CuC3NH4I (P-1) / r²SCAN+rVV10 / elastic constant C44: 18.1 GPa / elastic constant C55: 8.4 GPa / elastic constant C66: 8.8 GPa / elastic constant C14: -0.5 GPa / elastic constant C15: 0.7 GPa / elastic constant C16: 0.0 GPa
B19 MoPt / r2SCAN / shear modulus μ: 150 GPa / Young's modulus: 385 GPa / Poisson ratio (ν): 0.28 / density: 16 g/cm³ / B: 296 GPa / universal anisotropy factor AU: 0.21; vs observed: MoPt (phase not stated): density = 15.7 g/cm³ (approximate)
ordered SrMg2Sn0.5Ge1.5 (P-4m2) / r2SCAN / mean net atomic charge of Sr from Bader analysis: 1.37 e / mean net atomic charge of Mg from Bader analysis: 1.49 e / mean net atomic charge of Sn from Bader analysis: -1.50 e / mean net atomic charge of Ge from Bader analysis: -2.40 e
Cu4Ag3 (I4/mmm) / r2SCAN / optical absorption per unit volume of a small spherical particle in water between 400 and 700 nm: 30 μm²/μm³ / optical absorption per unit volume of a small spherical particle in water between 700 and 1350 nm: 0.97 μm²/μm³
TlBa2Cr2F11 (I4/mmm) / r²SCAN+U / shortest Cr–F distance: 1.89 Å / shortest Ba–F distance: 2.77 Å / shortest Tl–F distance: 3.04 Å
Sn4TeSeS2 (P2/m) / r²SCAN+rVV10 / density of states at the Fermi energy including spin-orbit interaction: 0.02 per eV per atom
Ba2Ag2Ga3 (C2/m) / r2SCAN / nearest-neighbour spacing d(Ga–Ga): 2.54 Å / shortest Ag–Ga distance: 2.75 Å / shortest Ba–Ag distance: 3.25 Å
GaZrF5 (P2_1/c) / r2SCAN / elastic constant C11: 43.5 GPa / elastic constant C12: 25.1 GPa / elastic constant C13: 25.3 GPa / elastic constant C22: 115 GPa / elastic constant C23: 55.4 GPa / elastic constant C33: 126 GPa
Ni3Au2Ga8 (Cmmm) / r2SCAN / g(EF): 0.34 per eV per atom
Cu3TaTeSe3 (R3m) / r2SCAN / hole effective mass in the ab plane: 0.77 mₑ / c-axis hole mass mh,c: 0.61 mₑ
Ba6Y3Cu6Co3O22 (P2/m) / r²SCAN+U / Ba 5p PDOS per atom integrated over occupied states: 5.9 / EF-referenced center of mass of the occupied Ba 5p partial DOS: -11.00 eV / Y 4d PDOS per atom integrated over occupied states: 1.2 / EF-referenced center of mass of the occupied Y 4d partial DOS: -3.21 eV / Cu 3d PDOS per atom integrated over occupied states: 9.2 / EF-referenced center of mass of the occupied Cu 3d partial DOS: -3.78 eV
FrCuS (Cmcm) / r²SCAN+rVV10 / mean Bader atomic volume of francium: 45.8 Å^3 / mean Bader atomic volume of copper: 19.0 Å^3 / mean Bader atomic volume of sulfur: 35.5 Å^3
ScCoAl (P-62m) / r2SCAN / maximum sphere-projected spin moment: 1.01 μB / average spin splitting in the highest 1 eV of occupied states: 0.011 eV / mean spin-splitting energy over the first 1 eV of the unoccupied bands: 0.007 eV / highest degree of spin polarisation of an electric current: 0.0 %
C12H14Cl6N2Pu (P-1) / r²SCAN+rVV10 / E_hull: 133 meV/atom / cohesion energy: 4.66 eV/atom / density: 2.37 g/cm³ / heat of formation with spin-orbit effects included: -0.482 eV/atom
Sc3In2Ga (P4/mmm) / r2SCAN / N_3d(EF) of Sc in states/(eV·Sc atom): 0.83 / N_5s(EF) of In in states/(eV·In atom): 0.022 / N_5p(EF) of In in states/(eV·In atom): 0.21 / N_4s(EF) of Ga in states/(eV·Ga atom): 0.031 / N_4p(EF) of Ga in states/(eV·Ga atom): 0.19
MgIn2 (P2/m) / r2SCAN / optical absorption per unit volume of a small spherical particle in water between 400 and 700 nm: 4.2 μm²/μm³ / optical absorption per unit volume of a small spherical particle in water between 700 and 1350 nm: 1.1 μm²/μm³